Calculated properties

Crystal	Space group	Functional	Result
NiSbS	P213	r²SCAN	DOS(E_F) (with SOC) 0.41 per eV per atom
monoclinic IrVO₅	C2/c, No. 15	r²SCAN	DOS(E_F) (with SOC) 0.15 per eV per atom; binding energy per atom relative to free atoms (SOC included) 5.21 eV atom⁻¹
cubic tungsten mononitride (WN)	Pm-3m, No. 221	r²SCAN	DOS(E_F) (with SOC) 0.28 per eV per atom; binding energy per atom relative to free atoms (SOC included) 6.65 eV atom⁻¹
hexagonal SrPt₅	P6/mmm, No. 191	r²SCAN	DOS(E_F) (with SOC) 0.50 per eV per atom
Hf5NbC6	C2/m	r²SCAN	DOS(E_F) (with SOC) 0.17 per eV per atom; binding energy per atom relative to free atoms (SOC included) 7.87 eV atom⁻¹
Hf2ZrC3	P-3m1	r²SCAN	DOS(E_F) (with SOC) 0.13 per eV per atom; binding energy per atom relative to free atoms (SOC included) 7.80 eV atom⁻¹
monoclinic Ti₅TaO₁₂	C2/m, No. 12	r²SCAN	DOS(E_F) (with SOC) 0.36 per eV per atom; binding energy per atom relative to free atoms (SOC included) 6.87 eV atom⁻¹
triclinic CrMoTe₄	P1, No. 1	r2SCAN+rVV10	DOS(E_F) (with SOC) 0.38 per eV per atom
monoclinic PtAlSe₄	P2/m, No. 10	r2SCAN+rVV10	DOS(E_F) (with SOC) 0.17 per eV per atom
rocksalt lanthanum monotelluride	-	r2SCAN+rVV10	DOS(E_F) (with SOC) 0.69 per eV per atom
rhombohedral BiNi₂Te₂	R-3m, No. 166	r2SCAN+rVV10	DOS(E_F) (with SOC) 0.72 per eV per atom
rhombohedral Hf₄TaC₅	R-3m, No. 166	r²SCAN	DOS(E_F) (with SOC) 0.19 per eV per atom; binding energy per atom relative to free atoms (SOC included) 7.99 eV atom⁻¹
hexagonal GST-147	-	r2SCAN+rVV10	DOS(E_F) (with SOC) 0.005 per eV per atom
Ba3YIr2O9	P63/mmc	r²SCAN	DOS(E_F) (with SOC) 0.36 per eV per atom
cubic Sr₃Ta₄O₁₂	Im-3, No. 204	r²SCAN	DOS(E_F) (with SOC) 0.18 per eV per atom
trigonal ZrTi₂Te₆	P-31m, No. 162	r2SCAN+rVV10	DOS(E_F) (with SOC) 0.39 per eV per atom
Zr2CBi2	R-3m	r2SCAN+rVV10	DOS(E_F) (with SOC) 0.30 per eV per atom
Ta2S	P4/nmm	r2SCAN+rVV10	DOS(E_F) (with SOC) 0.48 per eV per atom; binding energy per atom relative to free atoms (SOC included) 6.99 eV atom⁻¹
orthorhombic Y₅Fe₂Te₂	Cmcm, No. 63	r2SCAN+rVV10	DOS(E_F) (with SOC) 0.40 per eV per atom
Sr6IrCu	C2/m	r2SCAN+rVV10	DOS(E_F) (with SOC) 0.68 per eV per atom
rhombohedral Ba₂PtCu	R3m, No. 160	r2SCAN+rVV10	DOS(E_F) (with SOC) 0.96 per eV per atom
Y2PtS	Cmcm	r²SCAN	DOS(E_F) (with SOC) 0.43 per eV per atom; binding energy per atom relative to free atoms (SOC included) 5.85 eV atom⁻¹
Pd2Te3	P-3m1	r2SCAN+rVV10	DOS(E_F) (with SOC) 0.53 per eV per atom
hexagonal SnAsSe₃	P6₃mc, No. 186	r2SCAN+rVV10	DOS(E_F) (with SOC) 0.51 per eV per atom
tetragonal UAsP	P4/nmm, No. 129	r²SCAN	DOS(E_F) (with SOC) 0.47 per eV per atom
monoclinic AgOs₂O₂Br₆	Cm, No. 8	r2SCAN+rVV10	DOS(E_F) (with SOC) 0.49 per eV per atom
L12-ordered CoPt₃	-	r²SCAN	DOS(E_F) (with SOC) 0.80 per eV per atom; binding energy per atom relative to free atoms (SOC included) 5.14 eV atom⁻¹
tetragonal BaCaIr₂Si₂	P4mm, No. 99	r2SCAN+rVV10	DOS(E_F) (with SOC) 0.46 per eV per atom
orthorhombic ordered Ta₀.₇₅Nb₀.₂₅C	Cmmm, No. 65	r²SCAN	DOS(E_F) (with SOC) 0.31 per eV per atom; binding energy per atom relative to free atoms (SOC included) 8.09 eV atom⁻¹
hexagonal zirconium triiodide (ZrI₃)	P6₃/mcm, No. 193	r2SCAN+rVV10	DOS(E_F) (with SOC) 0.36 per eV per atom
tetragonal LaCuSb₂	P4/nmm, No. 129	r2SCAN+rVV10	DOS(E_F) (with SOC) 0.36 per eV per atom
GdFeO3-type bismuth manganite	-	r²SCAN	DOS(E_F) (with SOC) 0.15 per eV per atom